First-principles data

* ScLa3O6 (Cm): PBE formation energy -3.42 eV/atom